DFT results

When orthorhombic GaSc₃N₄ (Pmm2) (at 2 GPa) is calculated with SevenNet-l3i5 (machine-learned potential), the cell volume per atom is 13 Å3/atom.